DFT results

* tetragonal ZnUGe2 [#123]: r²SCAN bulk modulus 93 GPa
* orthorhombic CoYC2 [#38]: r²SCAN bulk modulus 179 GPa
* rhombohedral ordered In0.5Ga0.5O [#166]: r2SCAN+rVV10 bulk modulus 160 GPa
* TlPb15Se16 [Im-3m]: r2SCAN+rVV10 bulk modulus 54 GPa
* monoclinic Mo4O24P5 [#9]: r2SCAN+U bulk modulus 52 GPa
* cubic AuKBr3 [#221]: r²SCAN bulk modulus 37 GPa
* monoclinic Zr8PtGe7O32 [#5]: r²SCAN bulk modulus 221 GPa
* calcium ferrite-type Ti2NaO4: r²SCAN bulk modulus 157 GPa
* monoclinic MgCaSrSi2O7 [#4]: r²SCAN bulk modulus 93 GPa
* Sc4GaS3 [I4/mmm]: r²SCAN bulk modulus 94 GPa
* monoclinic tantalum trisulfide [#12]: r²SCAN bulk modulus 28 GPa
* tetragonal Mo5W4 [#139]: r²SCAN bulk modulus 295 GPa